Formula & Case & Method & Remark & Lower bound on log10 of the ratio of uptake rates, Ru(0001) to SiO$_{2}$, at 150 °C & Lower bound on log10 of the ratio of uptake rates, Ru(0001) to SiO$_{2}$, at 250 °C & Lower bound on log10 of the ratio of uptake rates, Ru(0001) to SiO$_{2}$, at 350 °C & Upper estimate of log10 of the uptake rate on Ru(0001) relative to SiO$_{2}$ at 150 °C & Upper estimate of log10 of the uptake rate on Ru(0001) relative to SiO$_{2}$ at 250 °C & Upper estimate of log10 of the uptake rate on Ru(0001) relative to SiO$_{2}$ at 350 °C \\
\hline
bare Ru(0001) versus amorphous SiO2 with 4.1 OH per nm² & initial uptake of (1,3-cyclohexadiene)(p-cymene)ruthenium after the inhibitor bis(dimethylamino)dimethylsilane (100 Pa; a full layer wherever it stays), precursor at 10 Pa & transition-state theory on r2SCAN+rVV10 (no better than guessing on published processes) & this method missed its lab check on sticking probabilities; first steps on ideal surfaces, not a film's selectivity; one patch of a glass that a learned potential made; the limits are for a further step that takes 1 s or no time; the slab has a lower form; this approach missed its lab check on selectivity; uptake on Ru(0001) may be too high; uptake on SiO2 is rough & -1.4 & -1.1 & -0.9 & 8.7 & 9.6 & 10.1 \\